Computed values

According to HSE12, a neutral Hf vacancy (next to 6 Hf, 4 Ni and 5 Si) in Hf3PdNiSi3 (space group Amm2, No. 38) (48-atom simulation cell) has a density of states within about 0.4 eV of the Fermi level of 0.278 states/eV per atom.

At the PBEsol level, a neutral Ba vacancy (site 2 of 2) in Ba3NbCr2O9 (space group P-3m1, No. 164) (30-atom simulation cell) shows a density of states within about 0.4 eV of the Fermi level of 0.423 states/eV per atom, a spin polarisation near the Fermi level of -6.77 %, a net spin moment of the cell of 0.937 μB and a largest spin moment on one atom of 1.723 μB.

According to vdW-DF3-opt1, V4AuSiB2 (space group Amm2) has a density of states within about 0.4 eV of the Fermi level of 0.625 states/eV per atom.

According to HSE06, W substituting for Sn in Cu3Sn (space group P63/mmc) (16.7% W) has a density of states within about 0.4 eV of the Fermi level of 0.268 states/eV per atom.